DFT results

When a two-H O-vacancy complex in a-InGaZnO4 cooled at 270×10¹² K s⁻¹ is calculated with DFT-HSE06 (remark: a learned potential made the glass; not checked against measurements; the RPA puts such levels lower in energy), the SD of the (+2/0) CTL over sites is 0.13 eV and the σ of ε(+2/0) over sites, after any downhill hop at each charge is 0.13 eV.